DFT results

[PET-OMat-S (machine-learned potential)] SrV2O6 (space group C2/c), (001) surface, 11.2 Å film: surface formation energy = 0.40 J m-2
[MACE-MPA-0 (machine-learned potential)] monoclinic YSc4N5 (space group C2/m), (100) slab, 4.6 Å film: surface formation energy = 2.58 J m-2
[MACE-MPA-0 (machine-learned potential)] orthorhombic Zr2VCN2 (space group Imm2), (010) slab, 6.7 Å film: surface formation energy = 1.60 J m-2
[HSE06] tetragonal MgLa2N2 (space group I4/mmm), (100) slab, 9.3 Å film (remark: doubtful: it includes the strain energy of another functional's geometry): surface formation energy = 1.15 J m-2
[LDA] orthorhombic TlCuHfS3 (space group Cmcm), (110) slab, 7.1 Å film (remark: doubtful: it includes the strain energy of another functional's geometry): surface formation energy = 0.70 J m-2
[r²SCAN] Y8Zn2In (space group C2/m), (010) surface, 7.7 Å film: surface formation energy = 1.00 J m-2
[r²SCAN] triclinic HfZr4N (space group P-1), (110) slab, 3.7 Å film: surface formation energy = 1.94 J m-2
[PBEsol] tetragonal Pd5Cu4 (space group I4/mmm), (110) slab, 11.4 Å film: surface formation energy = 1.84 J m-2
[LDA] rhombohedral Zn3Al (space group R-3m), (11-20) slab, 7.0 Å film (remark: doubtful: it includes the strain energy of another functional's geometry): surface formation energy = 1.42 J m-2
[PET-OMAD-S (machine-learned potential)] tetragonal La2Zn2In (space group P4/mbm), (100) slab, 14.4 Å film: surface formation energy = 0.89 J m-2
[PBEsol] tetragonal Hf4Rh3Zn (space group I4/mmm), (100) slab, 4.6 Å film: surface formation energy = 1.69 J m-2
[MACE-MPA-0 (machine-learned potential)] tetragonal Ag3Cu2 (space group P4/nmm), (101) slab, 11.2 Å film: surface formation energy = 0.99 J m-2